* orthorhombic YScTa2Ga4As4 (space group C222), +2% uniaxial strain along [100], other dimensions held: GGA-PBE DOS near E_F (about ±0.4 eV) 0.438 states/eV per atom
* Mo5B2Si (T2): AM05 DOS near E_F (about ±0.4 eV) 0.614 states/eV per atom
* monoclinic Ta3VSe10 (space group Cm): GGA-PBE DOS near E_F (about ±0.4 eV) 0.506 states/eV per atom
* KCo2In9 (space group P6/mmm): r²SCAN DOS near E_F (about ±0.4 eV) 0.307 states/eV per atom
* trigonal HfZrMoN3 (space group P3m1): r2SCAN+rVV10 DOS near E_F (about ±0.4 eV) 0.482 states/eV per atom
* monoclinic MnVNP (space group Cc), +1.6% biaxial strain in the (001) plane, other dimensions held: rev-vdW-DF2 (remark: doubtful: the average over energy may be far from the value at the Fermi level itself, and can even change the other way) DOS near E_F (about ±0.4 eV) 0.823 states/eV per atom
* Pt3Ga7 (space group Im-3m): r²SCAN (remark: doubtful) DOS near E_F (about ±0.4 eV) 0.262 states/eV per atom
* trigonal ordered CuTe0.5Se0.5 (space group P3m1): LDA DOS near E_F (about ±0.4 eV) 0.339 states/eV per atom
* trigonal ordered FeZn0.5Hg0.5Sb2 (space group P-3m1): GGA-PBEsol DOS near E_F (about ±0.4 eV) 0.797 states/eV per atom, spin polarization ratio near the Fermi energy -47.60 %, highest spin magnetic moment among all atomic sites 1.277 Bohr magnetons
* orthorhombic K4Pd3AuPb4 (space group C222): GGA-PBEsol DOS near E_F (about ±0.4 eV) 0.368 states/eV per atom
* HfSi5C4Ge2 (space group P3m1): GGA-PBEsol DOS near E_F (about ±0.4 eV) 0.248 states/eV per atom
* orthorhombic AlB3P4 (space group Imm2): rev-vdW-DF2 DOS near E_F (about ±0.4 eV) 0.187 states/eV per atom
* orthorhombic ordered Hf0.5Zr0.5N (space group Amm2): GGA-PBE DOS near E_F (about ±0.4 eV) 0.261 states/eV per atom
* orthorhombic HfTa3Si4 (space group Pmma): LDA (VWN) DOS near E_F (about ±0.4 eV) 0.406 states/eV per atom
* hexagonal LaC6 (space group P6_3/mmc): GGA-PBEsol (remark: doubtful) DOS near E_F (about ±0.4 eV) 0.223 states/eV per atom
* W2GeSi3 (space group C2/m), +1.5% uniaxial strain along [100], other dimensions held: GGA-PBEsol DOS near E_F (about ±0.4 eV) 0.176 states/eV per atom, strain energy per atom 4.693 meV/atom, longitudinal stress in uniaxial tension (+) or compression (−) 7.110 GPa